Simulation summary

GAM gives a neutral Ga-on-Cr antisite in TaCrGaC (P-6m2) (32-atom cell) (remark: doubtful) a total spin magnetic moment of the cell of 13.16 μ_B.

HSE12 predicts that the (1 0 0) Ag1 Cl1 surface (P42/mnm) (10.6 Å slab) (remark: doubtful: it includes the strain energy of another functional's geometry) has a surface energy σ of 0.1 J/m².

BEEF-vdW gives a neutral Sb interstitial in InGaAl2Sb4 (P-42m) (32-atom cell) a near-Fermi-level density of states (DOS, window half-width ≈ 0.4 eV) of 0.416 states/eV per atom.

DFT-r2SCAN gives the (1 0 0) C6 Mo2 Ti3 W1 surface (C2/m) (13.7 Å slab) a mean NN distance of 2.101 Å, a film thickness measured between the outermost atomic centers of 12.32 Å and a closest atom–atom distance of 2.006 Å.

DFT-PBEsol gives Ti4P5 (I4/m) a reflectance at 589 nm of 49.97 %, a refractive index at 589 nm of 3.634, an absorption index k at 589 nm of 2.753, a refractive index at 193 nm of 1.595 and an absorption index k at 193 nm of 2.081.

DFT-PBEsol gives Ba1 Fe1 Si3 (I4mm) a lowest ω_opt(Γ) (< 0 if imaginary) of 141.1 cm^-1.

DFT-r2SCAN predicts that Ag5 Au1 Cu10 (Immm) has a formation enthalpy of 0.1 eV per atom.

DFT-r2SCAN predicts that Pt2 Rh1 (I41/amd) has a unit-cell parameter a of 3.894 Å, a cell length c of 23.38 Å, a crystallographic density Dx of 18.48 g/cc, a mean NN distance of 2.728 Å and a closest atom–atom distance of 2.710 Å.

rMS-RPBEl gives the (001) surface of SnGe2 (C2/m) (8.2 Å film, hydrogen-capped) an ionization energy of 4.2 eV.

rMS-RPBEl gives ordered Cd0.75Zn0.25Se (I-42m) a mean atomic volume of 28 A^3/atom.

DFT-r2SCAN gives niobium at the molybdenum position in Al12 Mo1 (Im-3) (on 1 of 4 sublattice sites) (remark: doubtful) a near-Fermi-level density of states (DOS, window half-width ≈ 0.4 eV) of 0.342 states/eV per atom.

MS1 gives the (1 0 0) Ge1 Ni1 Si1 Ti1 surface (Pmn21) (7.7 Å slab) a work function φ of 4.3 eV.

r2SCAN+D3(BJ) gives a neutral selenium antisite on the sulfur site (site 3 of 3) in Hf5 S3 Se5 Te2 (P3m1) (45-site supercell) an average displacement of first-nearest-neighbor atoms away from the defect site of 0.045 Å and a maximum displacement of a host atom from its unrelaxed position of 0.051 Å.

DFT (LDA) predicts that titanium at the indium position (site 1 of 4) in Al3 As6 In4 P1 (R3m) (on 1 of 12 sublattice sites) has a total spin magnetic moment of the cell of 0.958 μ_B and a maximum spin magnetic moment on a single atom of 0.782 μ_B.

DFT (LDA) gives the (110) surface of Sc2Hf2N3 (C2/m) (9.1 Å film) a theoretical energy band gap of 0.0 eV.

DFT-r2SCAN predicts that the (0 1 0) As2 Ga3 In1 P2 surface (Cm) (10.0 Å slab) has a mean NN distance of 2.389 Å, a film thickness measured between the outermost atomic centers of 8.537 Å and a closest atom–atom distance of 2.312 Å.

MACE-MPA-0 (machine-learned potential) gives the (0 0 1) La1 O3 Ti1 surface (C2/m) (17.5 Å slab) a surface energy σ of 0.9 J/m².

DFT-PBEsol predicts that the (0 0 1) Ir4 Mn1 surface (I4/m) (5.7 Å slab) (remark: not the ground state) has a surface energy σ of 3.2 J/m².

HSEsol gives the (10-10) Hf1 Po1 surface (P63/mmc) (6.4 Å slab) an electron affinity χ of 3.6 eV.

DFT-PBEsol gives the neutral boron interstitial in In3 Mg12 Pd1 (P4/mmm) (32-atom supercell, referenced to the pure elements) a formation energy E_f of 1.3 eV.

BEEF-vdW gives a neutral Sc-on-Zn antisite in Sc3CuZn3Si2 (P31m) (27-atom cell) a near-Fermi-level density of states (DOS, window half-width ≈ 0.4 eV) of 0.433 states/eV per atom.

DFT-PBEsol gives Cs1 Li1 O4 Se1 (F-43m) (remark: doubtful) a mh* (harmonic average over directions) of 2.739 m_0.

DFT-PBEsol predicts that the (1 0 0) Mg1 S2 Te1 Zn2 surface (Imm2) (6.0 Å slab) has a surface energy σ of 0.4 J/m².

DFT-HSE06 gives the (11-20) Au1 Mn2 N1 surface (R-3m) (8.6 Å slab) a theoretical energy band gap of 0.0 eV.

LDA (VWN) predicts that C5 Ti8 (R-3m) has a near-Fermi-level density of states (DOS, window half-width ≈ 0.4 eV) of 0.532 states/eV per atom.

WC predicts that the (0 1 0) Al3 Ni7 surface (C2/m) (7.3 Å slab) has a work function φ of 4.5 eV.

DFT-r2SCAN gives Ca1 Cu1 O6 Sc1 Sr1 (F-43m) a mean atomic volume of 12 A^3/atom.

DFT-PBEsol gives aluminum at the germanium position in Ge1 Sc1 (C2/c) (on 1 of 14 sublattice sites) a near-Fermi-level density of states (DOS, window half-width ≈ 0.4 eV) of 0.528 states/eV per atom.

DFT-r2SCAN predicts that the (11-20) surface of Au3Cu (R-3m) (7.1 Å film) has a near-Fermi-level density of states (DOS, window half-width ≈ 0.2 eV) of 0.270 states/eV per atom.

DFT-HSE06 predicts that MgCrF6 (P312) has a maximum spin magnetic moment on a single atom of 1.746 μ_B.

DFT-r2SCAN gives the (110) surface of Ag2In3Bi (Fmm2) (7.4 Å film) a near-Fermi-level density of states (DOS, window half-width ≈ 0.2 eV) of 0.368 states/eV per atom.

r2SCAN+D4 predicts that gallium at the silicon position in chalcopyrite MgSiP2 (I-42d) (on 1 of 16 sublattice sites) has a theoretical largest gap near EF of 1.536 eV and a theoretical gap between the highest occupied and lowest unoccupied levels of 0.000 eV. As measured, undoped MgSiP2 (chalcopyrite, I-42d) has a band gap of 2.03 eV.